Computed values

Calculations on the reaction H* + H* → H2(g) (recombinative desorption) at the two atoms of one dimer (Ge-H and Ge-H) on otherwise clean Ge(001)-2×1, strained by +1.5% in its plane (2.64 nm² cell) with rev-vdW-DF2//r2SCAN+rVV10 (remark: r2SCAN+rVV10 missed its lab check on barriers) yield an activation barrier of 1.69 eV and a reverse barrier (from the adsorbed products) of 0.92 eV.

Calculations on the reaction MoOCl3* + H2 → MoHCl3(OH)* on AlN(0001) surface (3/4 ML NH2 + 1/4 ML NH3 atop Al) bearing N-MoOCl3* formed from N-H* and MoOCl4 with release of HCl (supercell area of 1.00 nm²) with optB88-vdW//r2SCAN+rVV10 (remark: not checked against measurements; the polar slab has an unscreened field; the precursor's own reaction is doubtful; the reference surface relaxed to a lower form) yield an activation barrier (from the adsorbed state) of 2.06 eV, a transition-state energy (relative to the separated reactants) of 1.97 eV and a reaction energy (from the separated reactants to the adsorbed products) of 0.71 eV.

Calculations on the reaction O-H* + BCl3 → O-BCl2* + HCl (first ligand exchange) on monoclinic ZrO2(-111) with a bridging hydroxyl coverage of 4.5 OH/nm² (surface supercell of 1.33 nm²) with HSE06-D3(BJ)//r2SCAN+rVV10 (remark: r2SCAN+rVV10 missed its lab check on barriers) yield an activation barrier (from the adsorbed state) of 1.10 eV, a transition-state energy (relative to the separated reactants) of -1.44 eV and a reverse barrier (from an intermediate) of 1.91 eV.

Calculations on the reaction SiHCl3 → SiHCl2* + Cl* (opening one of the surface's Si-O bonds) on SiO2 (amorphous, dried, strained exposed Si, 1.4 free OH/nm²) (supercell area of 1.45 nm²) with optB88-vdW//r2SCAN+rVV10 (remark: r2SCAN+rVV10 missed its lab check on barriers; one patch of a glass that a learned potential made; the slab has a lower form) yield an activation barrier (from the adsorbed state) of 0.44 eV and a transition-state energy (relative to the separated reactants) of -0.29 eV.

Calculations on the reaction CH3* + H* → CH4(g) (recombinative desorption) at the two atoms of one dimer (Ge-CH3 and Ge-H) on otherwise Cl-covered Si(001)-2×1 (2.36 nm² cell) with HSE06-D3(BJ)//r2SCAN+rVV10 with a ωB97M-V cluster correction (remark: r2SCAN+rVV10 missed its lab check on barriers) yield an activation barrier of 2.72 eV and a reverse barrier (from the adsorbed products) of 1.61 eV.

With rev-vdW-DF2//r2SCAN+rVV10, we obtain for the etch step *RuF + *F → RuF2(g) (the Ru is an adatom, and takes F from the terrace) on Ru(0001) with its terrace covered by 1.0 F per nm² (cell area 1.01 nm²) (remark: not checked against measurements; a higher saddle may lie on the way) an activation barrier of 0.53 eV and a reverse barrier (from the adsorbed products) of 0.16 eV.

Calculations on the reaction PH3(g) → PH2* + H* (dissociative adsorption) at two neighbouring atoms of a step's edge (bare Si and bare Si) on otherwise H-covered 4H-SiC(000-1) with bilayer steps (2.62 nm² cell) with rev-vdW-DF2//r2SCAN+rVV10 (remark: r2SCAN+rVV10 missed its lab check on barriers; a barrierless path may exist; a spin crossing wasn't calculated) yield an activation barrier (from the adsorbed state) of 0.22 eV and a reverse barrier of 2.52 eV.

Calculations on the reaction Si-H* + PH2(tBu) → Si-PH(tBu)* + H2 (PH2(tBu) = (tert-butyl)phosphine) on Si(100)-(2×1) with two H per dimer, one on each dimer atom (supercell area of 1.18 nm²) with r2SCAN+rVV10 (remark: this method missed its lab check on barriers) yield an activation barrier (from the adsorbed state) of 1.85 eV and a transition-state energy (relative to the separated reactants) of 1.53 eV.

With r2SCAN+rVV10, we obtain for the reaction O-H* + Ru(EtCp)2 → O-Ru(EtCp)* + EtCpH (Ru(EtCp)2 = bis(ethylcyclopentadienyl)ruthenium) at a full inhibitor layer of acetylacetone (enol) (bound by Hacac + OH* → C5H7O2* + H2O; 3.3 per nm²), less one molecule per cell, on a-HfO2 with a surface OH coverage of 6.7 per nm² (supercell area of 1.19 nm²) (remark: not checked against measurements; a higher saddle may lie on the way; crowded by its periodic images; from a constrained structure, not a true saddle; one patch of a glass that a learned potential made) an activation barrier (from the adsorbed state) of 3.08 eV.

With HSE06-D3(BJ)//r2SCAN+rVV10, we obtain for the reaction MoOF4 → MoOF3* + F* (opening one of the surface's Si-N bonds) on amorphous Si3N4 surface with 4.3 NH2 nm⁻² and 4.3 NH nm⁻² (supercell area of 1.16 nm²) (remark: r2SCAN+rVV10 missed its lab check on barriers; an electron probably moves on adsorption; its edge-sharing tetrahedra may be unusually reactive; one patch of a glass that a learned potential made; the slab has a lower form) an activation barrier (from the adsorbed state) of 0.79 eV.

Calculations on the reaction aniline → NHPh* + H* (by N-H scission) on bare Ir(111) (1.02 nm² cell) with rev-vdW-DF2//r2SCAN+rVV10 (remark: r2SCAN+rVV10 missed its lab check on barriers) yield an activation barrier (from the adsorbed state) of 0.98 eV and a transition-state energy (relative to the separated reactants) of -1.43 eV.

Calculations on the etch step *AlF2 + HF(g) → *AlF2-F + H (on 1 O) (HF splitting its H-F bond) on fluorinated α-Al2O3(0001), with 5.1 terminal F and 5.1 bridging F per nm² (in-plane cell area of 1.37 nm²) with rev-vdW-DF2//r2SCAN+rVV10 (remark: not checked against measurements; a higher saddle may lie on the way) yield an activation barrier (from the adsorbed state) of 0.65 eV and a transition-state energy (relative to the separated reactants) of -0.10 eV.

Calculations on the reaction O-H* + O-GaMe2* → (O)2GaMe* + CH4 (later ligand exchange; following O-H* + GaMe3 → O-GaMe2* + CH4; the grafted Ga is bonded to one O and one OH of the surface) on hydroxylated (010) surface of β-Ga2O3 with terminal and bridging OH densities of 5.8 and 5.8 nm⁻², respectively (surface supercell of 1.37 nm²) with ωB97M-V//r2SCAN+rVV10 (remark: r2SCAN+rVV10 missed its lab check on barriers) yield an activation barrier of 0.95 eV and a reverse barrier (from the adsorbed products) of 1.42 eV.

With ωB97M-V//r2SCAN+rVV10, we obtain for the reaction CH3* + H* → CH4(g) (recombinative desorption) at two bonded surface atoms (Ga-CH3 and As-H) on otherwise clean (110)-oriented In0.5Ga0.5As surface (surface supercell of 1.46 nm²) (remark: r2SCAN+rVV10 missed its lab check on barriers; a higher saddle may lie on the way; one random arrangement of the alloy) an activation barrier of 1.77 eV and a reverse barrier (from the adsorbed products) of 2.14 eV.

Calculations on the reaction O-H* + Ru(EtCp)2 → O-Ru(EtCp)* + EtCpH (Ru(EtCp)2 = bis(ethylcyclopentadienyl)ruthenium) on wurtzite CoO(0001) with 5.7 bridging OH per nm² (a model of cobalt's native oxide) (1.40 nm² cell) with HSE06-D3(BJ)//r2SCAN+rVV10 (remark: r2SCAN+rVV10 missed its lab check on barriers) yield an activation barrier (from the adsorbed state) of 2.17 eV and a transition-state energy (relative to the separated reactants) of 1.17 eV.

With RPBE//r2SCAN+rVV10, we obtain for the reaction Si2H6(g) → Si2H5* + H* (dissociative adsorption) at the two atoms of one dimer (bare Si and bare Si) on clean Si(001)-2×1 with one Sb atom just underneath the site (surface supercell of 2.36 nm²) (remark: r2SCAN+rVV10 missed its lab check on barriers; its electronic state is in doubt) an activation barrier (from the adsorbed state) of 0.21 eV, a transition-state energy (relative to the separated reactants) of 0.39 eV, a reverse barrier of 1.83 eV and an overall barrier (largest rise from any state to a later one) of 0.39 eV.